At the r2SCAN+rVV10 level, La3Te2S (No. 164) shows an E_form of -2.03 eV/atom. According to r2SCAN, HfSb (No. 63) has an E_form of -0.62 eV/atom. At the r2SCAN+rVV10 level, Al4Ag8Sr (No. 139) shows an E_form of -0.17 eV/atom. At the r2SCAN level, Rh3Sm2Ge (No. 166) shows an E_form of -0.91 eV/atom.